* In4CuY [Cmcm]: r²SCAN number of 5p electrons per indium atom in filled states 2.1, band center ε_5p − EF of occupied In states -3.61 eV
* MnCaN2 [Pnma]: r²SCAN number of 3d electrons per manganese atom in filled states 5.3, band center ε_3d − EF of occupied Mn states -3.76 eV, number of 2p electrons per nitrogen atom in filled states 4.3, band center ε_2p − EF of occupied N states -4.15 eV
* PaMnRa3S6 [R-3c]: r²SCAN+rVV10 number of 3d electrons per manganese atom in filled states 5.3, occupied Mn 3d band center relative to the valence band maximum -3.72 eV, number of 6d electrons per protactinium atom in filled states 2.5, number of 5f electrons per protactinium atom in filled states 1.8, occupied Pa 5f band center relative to the valence band maximum -1.34 eV, number of 3p electrons per sulfur atom in filled states 5.1
* Mo2TeSe3 [Pm]: r²SCAN+rVV10 number of 4d electrons per molybdenum atom in filled states 5.2, band center ε_4d − EF of occupied Mo states -2.98 eV, number of 5s electrons per tellurium atom in filled states 1.8, band center ε_5s − EF of occupied Te states -11.42 eV, number of 5p electrons per tellurium atom in filled states 4.1, band center ε_5p − EF of occupied Te states -3.02 eV
* PaNaKTe3 [P2_1/m]: r²SCAN+rVV10 number of 3p electrons per potassium atom in filled states 6.0, occupied K 3p band center relative to the valence band maximum -14.25 eV, number of 6d electrons per protactinium atom in filled states 2.5, number of 5f electrons per protactinium atom in filled states 1.8, occupied Pa 5f band center relative to the valence band maximum -0.68 eV, number of 5s electrons per tellurium atom in filled states 1.7
* Al3NiAc4O12 [I4/mmm]: r²SCAN+U number of 3d electrons per nickel atom in filled states 8.0, occupied Ni 3d band center relative to the valence band maximum -3.52 eV, number of 3p electrons per aluminum atom in filled states 0.6, occupied Al 3p band center relative to the valence band maximum -4.12 eV, number of 6d electrons per actinium atom in filled states 1.0, occupied Ac 6d band center relative to the valence band maximum -2.84 eV
* Np2CeCa3N6 [C2/m]: r²SCAN number of 5f electrons per neptunium atom in filled states 3.8, occupied Np 5f band center relative to the valence band maximum -0.96 eV, number of 2p electrons per nitrogen atom in filled states 4.2, occupied N 2p band center relative to the valence band maximum -2.58 eV
* NiV6Sb [Pm-3]: r²SCAN number of 5p electrons per antimony atom in filled states 3.7, band center ε_5p − EF of occupied Sb states -4.76 eV